Simulation summary

monoclinic SrMg2Bi2 in C2/m | r²SCAN | lattice parameter along the a axis 7.085 Å | length of lattice vector b 6.162 Å | lattice parameter c 7.595 Å | mass density 5.742 g/cm3 | avg. NN distance rNN 3.025 Å | lattice angle β of the conventional cell 104.8 degrees
tetragonal Ra2MgF6(100) surface in I4/mmm, 8.2 Å film | r2SCAN+D4+SOC | CBM depth below vacuum 1.1 eV